Compound  Space group  System  Functional  Result
Sn3Ge4  R-3m  -  r²SCAN+D3(BJ)-ATM  D(E) averaged from about 0.4 eV below to about 0.4 eV above EF 0.042 states/eV per atom
CrB-type ZrSi  -  -  HSEsol  D(E) averaged from about 0.4 eV below to about 0.4 eV above EF 0.255 states/eV per atom
WTi3O8  Pmm2  -  PBEsol  D(E) averaged from about 0.4 eV below to about 0.4 eV above EF 0.477 states/eV per atom; spin polarization near EF 19.80 %; largest single-site spin moment (m_max) 0.361 μ_B
Ir2Si  Pnma  Sb(Ir) (site 1 of 2), substitution level 1/16  SCAN+rVV10  D(E) averaged from about 0.4 eV below to about 0.4 eV above EF 0.439 states/eV per atom
Rh3Sn  Pm-3m  Zn(Sn), with 25% zinc  WC  D(E) averaged from about 0.4 eV below to about 0.4 eV above EF 1.131 states/eV per atom
WCo2Pt  P4/mmm  -  r2SCAN  D(E) averaged from about 0.4 eV below to about 0.4 eV above EF 1.036 states/eV per atom
Ba5LaO6  C2/m  -  r2SCAN  D(E) averaged from about 0.4 eV below to about 0.4 eV above EF 0.193 states/eV per atom
ZrCuAl2  P4/mmm  Ga(Al), substitution level 1/16  r²SCAN-L  D(E) averaged from about 0.4 eV below to about 0.4 eV above EF 0.399 states/eV per atom
Pt12AuSb3  P4/mmm  -  SG4  D(E) averaged from about 0.4 eV below to about 0.4 eV above EF 0.580 states/eV per atom
Ta3W  P4/mmm  -  rVV10  D(E) averaged from about 0.4 eV below to about 0.4 eV above EF 1.089 states/eV per atom
La5Pb3Sb  P63/mcm  neutral V(Pb), 36-atom supercell  LDA  D(E) averaged from about 0.4 eV below to about 0.4 eV above EF 0.892 states/eV per atom
Fe6PtPd  P4/mmm  -  PBEsol  D(E) averaged from about 0.4 eV below to about 0.4 eV above EF 1.219 states/eV per atom; spin polarization near EF -34.35 %; largest single-site spin moment (m_max) 2.695 μ_B